Calculated properties

unsupported (011) nanosheet comprising 8 cationic layers of orthorhombic Pca21-ZrO2, polar axis along c, clean surfaces by r²SCAN on r²SCAN+rVV10 geometries (remark: not checked against measurements; includes the effect of the field from its faces' net charge; it may have no barrier to the lower form; only metastable) → surface excess energy per unit area relative to the parent crystal, averaged over both sides 1.690 J m⁻², excess energy over the monoclinic bulk crystal (space group P21/c) 548.9 meV per cation
a free-standing (0001) film of 4 cation layers cut from hexagonal (P-3m1) La2O3, indexed on a 3.9 × 3.9 × 6.1 Å cell, 2×2 cell, with 3 HF taken up on each face per 53 Å² cell by r²SCAN+rVV10 (remark: not checked against measurements; the film left that phase as it relaxed, and what it became depends on the search; the phase may yet survive in DFT) → surface excess energy per unit area relative to the parent crystal and gaseous HF at 0 K, averaged over both sides -1.117 J m⁻², excess energy over bulk hexagonal (P-3m1) and gas-phase HF at 0 K -465.5 meV per cation, ΔE_ads per HF vs. the bare slab (exothermic if negative) -2.323 eV
unsupported (101) nanosheet comprising 8 cationic layers of orthorhombic Pca21-Hf0.5Zr0.5O2, polar c axis, alternating Hf/Zr planes, 2 × (O → 2 F) per 37 Å² surface cell on each side by PBEsol on r²SCAN+rVV10 geometries (remark: not checked against measurements; includes the effect of the field from its faces' net charge; it may have no barrier to the lower form; only metastable) → surface excess energy per unit area, averaged over the top and bottom surfaces and referenced to the crystal and free HF and H2O at 0 K -0.275 J m⁻², energy above the monoclinic bulk (space group P21/c), with HF and H2O referenced to the free molecules at 0 K -23.9 meV per cation
a free-standing (101) film of 8 cation layers cut from polar orthorhombic (Pca21) HfO2, polar axis c, with 3 × (O replaced by 2 F) on each face per 36 Å² cell by one-shot HSE06 on r²SCAN+rVV10 orbitals and geometries (remark: not checked against measurements; includes the effect of the field from its faces' net charge; it may have no barrier to the lower form; only metastable) → surface excess energy per unit area, averaged over the top and bottom surfaces and referenced to the crystal and free HF and H2O at 0 K -0.806 J m⁻², energy above the monoclinic bulk (space group P21/c), with HF and H2O referenced to the free molecules at 0 K -156.9 meV per cation